The Sc_Hf-Ta_Hf complex in o-HfO₂ in Pca2₁ (ground-state structure at each charge state q) was studied in HSE06 (remark: not checked against measurements), where its Ω_rel at q = 0 equals -2.9 Å3, its biaxial strain coefficient of the formation energy, (001) plane, tensile strain positive, charge state q = 0 equals 63 meV/% and its formation energy change per unit tensile strain under [100] uniaxial stress, defect charge 0 equals 15 meV/%.
Within HSE06, the Ga_Al-V_O complex in theta-Al₂O₃ (ground-state structure at each charge state q) (remark: not checked against measurements) is found to have an Ω_rel for q = -2 with E_F at the valence-band maximum of 9.7 Å3, a relaxation volume in charge state -2 with the Fermi level at the conduction band minimum of -4.9 Å3, a gradient of formation energy against tensile biaxial strain, (001) plane, charge -2, p-type limit (E_F at VBM) of -140 meV/% and a strain derivative of the defect formation energy under uniaxial tension along [100], charge state -2, Fermi level at the VBM of -40 meV/%.
Within DD-r2SCAN, In on Zn's site next to N on O's site in wurtzite ZnO in P63mc (in its lowest form at each charge) (remark: not checked against measurements) is found to have an Ω_rel at q = 0 of 7.5 Å3, a biaxial strain coefficient of the formation energy, (001) plane, tensile strain positive, charge state q = 0 of -84 meV/% and a formation energy change per unit tensile strain under [100] uniaxial stress, defect charge 0 of -23 meV/%.
Ga on Si's site next to Sb on Si's site in diamond cubic Si in Fd-3m (in its lowest form at each charge) was studied in DD-r2SCAN, where its Ω_rel at q = 0 equals 14.1 Å3, its biaxial strain coefficient of the formation energy, (001) plane, tensile strain positive, charge state q = 0 equals -110 meV/%, its dE_f/dε for uniaxial stress ∥ [110] (ε > 0 in tension, q = 0, min. over orientations) equals -53 meV/% and its rate of change of the formation energy with uniaxial-stress tensile strain along [110], q = 0, highest value over orientations equals -50 meV/%.
Within DD-r2SCAN, the S_N-Si_Al complex in wurtzite AlN in P6₃mc (ground-state structure at each charge state q) (remark: the pair may not be bound; not checked against measurements) is found to have an Ω_rel for q = +2 with E_F at the valence-band maximum of 9.6 Å3, a relaxation volume in charge state +2 with the Fermi level at the conduction band minimum of 23.7 Å3, a gradient of formation energy against tensile biaxial strain, (001) plane, charge +2, p-type limit (E_F at VBM) of -6 meV/%, a rate of change of the formation energy with uniaxial-stress tensile strain along [100], q = +2, Fermi energy at the valence band edge, lowest value over orientations of -9 meV/% and a maximum strain derivative of the defect formation energy over orientations, uniaxial tension along [100], charge state +2, Fermi level at the VBM of 12 meV/%.